Computed values

[BLYP] hexagonal barium fluoride: formation energy = -3.91 eV per atom; vs measured: BaF2 (Fm-3m): formation enthalpy = -4.16 eV/atom (298 K)
[DFT-HSE06] V₄N₃ (I4/mmm, #139): formation energy = -1.09 eV per atom
[DFT-PBEsol] ScTiCo₄ (F4̄3m, #216): formation energy = -0.35 eV per atom
[DFT-r2SCAN] Ge₅S₄Se (R3̄m, #166): formation energy = -0.15 eV per atom
[DFT-PBEsol] V2CuAl (P4/mmm): formation energy = -0.14 eV per atom
[DFT-r2SCAN] Cu₂GeO₃ (Imm2, #44): formation energy = -0.97 eV per atom
[DFT-PBEsol] Mn₃CoB₂ (Fmm2, #42): formation energy = -0.41 eV per atom
[PET-OMAD-S (machine-learned potential)] ZnCd2S2Se (P1): formation energy = -0.54 eV per atom
[PET-OMat-S (machine-learned potential)] Hf₂MnRu (Fm3̄m, #225): formation energy = -0.47 eV per atom
[DFT-r2SCAN] HfCu4Al3 (P4/mmm): formation energy = -0.26 eV per atom
[SevenNet-0 (machine-learned potential)] NbRh₃In₂ (P4/mmm, #123) (remark: doubtful: it relaxed to a cell whose proportions differ from the given one's by over 8%): formation energy = -0.44 eV per atom
[MACE-MPA-0 (machine-learned potential)] WMnFeAl (F4̄3m, #216): formation energy = -0.22 eV per atom
[DFT-r2SCAN] Ga₂AlIn₂Sb₅ (R3m, #160): formation energy = -0.22 eV per atom
[DFT-PBEsol] BaGaBi (P3m1, #156): formation energy = -0.64 eV per atom
[DFT (LDA)] CdZn3S3Se (P3m1): formation energy = -0.78 eV per atom
[DFT-PBEsol] Hf₃AlN₂ (Immm, #71): formation energy = -0.93 eV per atom